With transition-state theory on RPBE//r²SCAN+rVV10, we obtain for the reaction PCl3(g) → PCl2* + Cl* (dissociative adsorption; the two halves go to opposite ends of two neighbouring dimers) at whichever two nearby dimer atoms give the lowest path (bare Si and bare Si) on clean (001) surface of silicon with 2×1 periodicity (2.36 nm² surface cell) (remark: r2SCAN+rVV10 missed its lab check on barriers) a log10 of the gas-surface reaction rate in s⁻¹ per free site at a reactant gas pressure of 1 Torr and 400 °C of -2.5, a log10 of the gas-surface reaction rate in s⁻¹ per free site at a reactant gas pressure of 1 Torr and 600 °C of -1.7, a log10 of the gas-surface reaction rate in s⁻¹ per free site at a reactant gas pressure of 1 Torr and 800 °C of -1.1 and a log10 of the gas-surface reaction rate in s⁻¹ per free site at a reactant gas pressure of 1 Torr and 1000 °C of -0.7.

With transition-state theory on rev-vdW-DF2//r²SCAN+rVV10, we obtain for the reaction O-SiMe2(NMe2)* + H2O → O-SiMe(NMe2)(OH)* + CH4 (co-reactant's ligand exchange; following O-H* + SiMe2(NMe2)2 → O-SiMe2(NMe2)* + HNMe2; the grafted Si is bonded to one O of the surface) on α-cristobalite SiO<sub>2</sub>(101) with 4.9 single Si-OH groups per nm² (1.63 nm² surface cell) (remark: r2SCAN+rVV10 missed its lab check on barriers; a higher saddle may lie on the way) a log10 of the gas-surface reaction rate in s⁻¹ per free site at a reactant gas pressure of 1 Torr and 100 °C of -19.5, a log10 of the gas-surface reaction rate in s⁻¹ per free site at a reactant gas pressure of 1 Torr and 200 °C of -15.0, a log10 of the gas-surface reaction rate in s⁻¹ per free site at a reactant gas pressure of 1 Torr and 300 °C of -12.0, a log10 of the gas-surface reaction rate in s⁻¹ per free site at a reactant gas pressure of 1 Torr and 400 °C of -9.9, a lg(k/s⁻¹), adsorbed state → TS, at 100 °C of -17.1 and a lg(k/s⁻¹), adsorbed state → TS, at 200 °C of -10.8.